{"formula": "ferroelectric orthorhombic HfO2", "case": "O self-interstitial (O_i), total spin moment of 0 μB in the 0 charge state and 1 μB in the -1 charge state", "xc": "DFT-HSE06", "remark": "a lower electronic state was found; one charge is never the lowest (negative U); such values missed their lab check", "Franck–Condon relaxation energy in charge state 0 after a vertical transition from charge state -1 [eV]": 2.86, "S_HR in charge state 0, from the geometry of charge state -1": 54, "effective phonon frequency ħΩ for charge state 0 in the 0/-1 configuration coordinate diagram [meV]": 51, "effective phonon frequency ħΩ for charge state -1 in the 0/-1 configuration coordinate diagram [meV]": 38}